Crystal; Space group; System; Theory; Remark; Result
a-In–Ga–Zn–O with cation ratio In:Ga:Zn = 5:1:3; -; "O atom (bonded to 1 Ga and 3 Zn; 3.58 Å from the defect) at interstitial H (charge -1; as H on metal; nearest metals Zn at 1.7 Å, In at 1.9 Å, In at 2.7 Å, In at 3.3 Å and Ga at 3.3 Å)"; r2SCAN meta-GGA; "not checked against measurements; a learned potential made the glass; usually not the lowest form at this charge; without the cell's charged background, about 0.2 eV higher per unit of positive charge; with the core hole its sign may differ"; "initial-state O 1s binding-energy shift (relative to its element's mean in the defect-free film) 0.33 eV; initial-state O 1s binding-energy shift (relative to the same atom without the defect) -0.01 eV"
OH-terminated α-cristobalite SiO2(101) bearing 4.9 single Si–OH groups per square nanometer; -; "Sb atom (in C6H18SbSi2Zn; bonded to Zn and 2 Si) of the adsorbed product of the step O-ZnCl* + Sb(SiMe3)3 → O-Zn(Sb(SiMe3)2)* + SiMe3Cl (earlier: ZnCl2 binds at O-H and loses Cl as HCl), coverage 0.61 per nm²"; r2SCAN ΔSCF on r2SCAN+rVV10 geometries; "not checked against measurements; the product may have lower forms"; "core-level Sb 3d5/2 binding-energy shift (relative to Sb bonded to 3 Si in gaseous Sb(SiMe3)3) 0.25 eV; initial-state part of the Sb 3d5/2 shift (relative to Sb bonded to 3 Si in gaseous Sb(SiMe3)3) 0.82 eV; final-state (screening) part of the Sb 3d5/2 shift (relative to Sb bonded to 3 Si in gaseous Sb(SiMe3)3) -0.57 eV"
breaking of the silicon-silicon bond in Si(OH)3-SiH2SiH3 (a molecular model of silicon) by the OH⁻ ion in water; -; 3 further explicit waters, etchant at 1 mol/L, associative path; B3LYP-D4/C-PCM; this method missed its lab check; Gibbs energy rise at 25 °C (between the two points that set ωB97M-V's barrier) 63.1 kJ/mol
RuSi; Pm-3m; Al migration by the vacancy mechanism, on Si's site, paired with a vacancy of Si; RPBE on r2SCAN geometries; the same calculation in r2SCAN missed its lab check; activation energy of diffusion at a fixed vacancy concentration 2.41 eV
reaction Rh(MeCp)(chd)* + O* → Rh(cyclo[CH2CHCHCHCHCH])(MeCp)* + OH* on Rh(100); -; chd: 1,3-cyclohexadiene; harmonic transition-state theory on rev-vdW-DF2; "this method missed its lab check on barriers; a bond is so stretched that an adsorbate may be little more than its pieces"; log10 of the backward rate constant in s⁻¹ (300 °C, per site at unit coverages) -12.7
amorphous In-Ga mixed oxide with a molar In-to-Ga ratio of 1:2; -; "In atom (with a share of the trapped electrons; neighbours O at 2.08, 2.30, 2.33, 2.39 and 2.41 Å; nearest metal In at 2.92 Å; 2.48 Å from the defect) at interstitial H (charge -1; as a hydroxyl; nearest metals In at 2.5 Å, In at 2.5 Å, In at 2.5 Å, Ga at 2.9 Å and Ga at 3.1 Å)"; HSE06 on r2SCAN geometries; "such values missed their lab check, which had only other elements; a learned potential made the glass; metals trap two of the electrons, and in HSE06 such forms are almost never as stable as charge +1; includes a lasting rearrangement of the glass"; "quadrupole coupling C_Q of ¹¹⁵In -457 MHz; field-gradient asymmetry η 0.30"
amorphous In-Zn oxide (In:Zn = 2:1); -; O atom (bonded to 3 In and 1 Zn at 1.95 to 2.25 Å), defect-free, quenched sample 7; HSE06 on r2SCAN geometries; "such values missed their lab check; a learned potential made the glass"; quadrupole coupling C_Q of ¹⁷O -2.13 MHz
threefold-coordinated Ga atom with one dangling bond and three N neighbours, near the interface between SiO2 and the polar faces of GaN; -; 0.7 Å into the GaN from interface 1, the Ga face, (0001), of GaN against SiO2, total charge 0, reaction: among the atoms of Ga-H + HF, a step that breaks Ga-O and F-H and forms Ga-F and H-H; RPBE; "one path at one site in one model; a more direct path may be much lower; the H2 is bound to the site; an end point may not be fully relaxed; the top is that of the reactants' approach, before the bond breaks; the climb out of an intermediate well exceeds this barrier; more than one step, with one saddle converged; not checked against measurements"; forward barrier 0.34 eV
Ti-doped Pbcn Hf0.75Zr0.25O2 (6.25 cat.% Ti); -; stress-free, one quasi-random Hf23Zr7Ti2O64 cell; DFT-LDA; not checked against measurements; "shortest edge of the pseudocubic cell 4.891 Å; middle edge of the pseudocubic cell 5.118 Å; longest edge of the pseudocubic cell 5.597 Å"
RuO2; P42/mnm; Cl trapped at a vacancy of Ru, Cl next to 1 O, including the vacancy's formation, Cl taken from HCl with release of H2, removed Ru referred to the pure element; RPBE on rescaled r2SCAN geometries; "not checked against measurements; run without spin, though r2SCAN would give the crystal moments"; "solution energy (without zero-point energy) 6.02 eV; solution energy (with zero-point energy from r2SCAN) 6.03 eV"
SiMe4 adsorbed on GaN(0001), with NH2 on three in four of the top Ga atoms and NH3 on the rest; -; coverage 0.95 per nm², intact; rev-vdW-DF2//r2SCAN+rVV10; "not checked against measurements; the slab has an unscreened polarization field"; adsorption energy (negative if bound) -0.31 eV
In2O3 in the amorphous state; -; "O atom (of a hydroxyl; neighbours In at 2.19 Å (which has 6 O), In at 2.32 Å (6 O), In at 2.43 Å (7 O); H at 0.976 Å; 0.98 Å from the defect) at interstitial H (charge +1; as a hydroxyl; nearest metals In at 2.4 Å, In at 2.7 Å, In at 2.7 Å, In at 2.8 Å and In at 2.8 Å)"; r2SCAN ΔSCF; "a learned potential made the glass; without the cell's charged background, about 0.2 eV higher per unit of positive charge"; core-level O 1s binding-energy shift (relative to its element's mean in the defect-free film) 1.38 eV
AlN; -; nearest-neighbor Y_Al–Ca_Al pair, charge +1, spin 1, about Cs symmetry, nucleus: Al with 4 N at 1.86 to 1.90 Å, 1.9 Å from the atom with the most spin, mean of 2 alike; HSE06 hybrid DFT; -; "quadrupole coupling eQVzz/h of ²⁷Al 6.62 MHz; field-gradient asymmetry η 0.49; net spin on the atom (in its Voronoi cell) -0.004 electrons; net s spin on the atom (in its PAW sphere) -0.003 electrons; net p spin on the atom (in its PAW sphere) -0.006 electrons; net d spin on the atom (in its PAW sphere) 0.003 electrons"
CaMgSi2O6 in the amorphous state; -; reaction Si-O + HF → Si-F + H-O of one molecule with one Si-O bond, at one 1.62 Å bond picked for a low transition state, with the attacked Si bonded to 4 O, and the leaving O to 1 Si and 2 Mg at angles of 110° and 120° to the bond; r2SCAN on r2SCAN+rVV10 geometries; "barely checked against measurements; a learned potential made the glass; other bonds change too; probably about 0.2 eV too low, to judge by coupled cluster on molecules; the search is unsure in glasses with a metal; the highest of 2 saddles; the attacked bond doesn't fully break"; transition-state energy (relative to the free gas and the empty glass) -0.29 eV
a-HfO2 on a-InGaZn4O7; -; "Hf atom (bonded to 6 O at 2.01 to 2.24 Å; 2.5 Å from the defect's centre; 4.3 Å into the amorphous HfO2 from the interface) at an O vacancy (charge +2; 3.1 Å into the amorphous HfO2 from the interface) in a stack"; HSE06 ΔSCF; "atoms' shifts narrowly missed their lab check; one small model of the interface; includes a wider rearrangement of the stack; the frozen core made Hf's shifts 21% too large in test molecules"; core-level Hf 4f binding-energy shift (relative to the same atom without the defect) -0.08 eV
perovskite SrZrO3 with 1 Mg_Zr and 2 Nb_Zr substitutions in 8 formula units; -; lowest arrangement found, stress-free, space group P-1, pseudocubic axes a ≤ b ≤ c; PBEsol on r2SCAN+rVV10 geometries; not checked against measurements; "mean Born effective charge of Sr along a 2.53 e; mean Born effective charge of Sr along b 2.50 e; mean Born effective charge of Sr along c 2.54 e; mean Born effective charge of Mg along a 2.42 e; mean Born effective charge of Mg along b 2.72 e; mean Born effective charge of Mg along c 2.72 e"